At the transition-state theory on optB88-vdW//r2SCAN+rVV10 (no better than guessing on published processes) level, the initial uptake of HfCl4 after the inhibitor bis(dimethylamino)dimethylsilane (100 Pa; a full layer wherever it stays) on adsorbate-free Cu(111) against model SiOCH (methylated a-SiO$_{2}$, 2.8 Si-bound CH$_{3}$ and 1.4 OH per square nanometre) (precursor at 10 Pa) (remark: r2SCAN+rVV10 missed its lab check on sticking probabilities; first steps on ideal surfaces, not a film's selectivity; one patch of a glass that a learned potential made; the limits are for a further step that takes 1 s or no time; the slab may have a lower form; this approach missed its lab check on selectivity) shows a log10 uptake-rate ratio, Cu(111) over SiOCH, at 150 °C (lower bound) of -3.8, a log10 uptake-rate ratio, Cu(111) over SiOCH, at 250 °C (lower bound) of -5.4, a log10 uptake-rate ratio, Cu(111) over SiOCH, at 350 °C (lower bound) of -6.5, an upper bound for the uptake rate on Cu(111) relative to that on SiOCH, as log10, at 150 °C of 4.3, an upper bound for the uptake rate on Cu(111) relative to that on SiOCH, as log10, at 250 °C of 4.2 and an upper bound for the uptake rate on Cu(111) relative to that on SiOCH, as log10, at 350 °C of 4.1.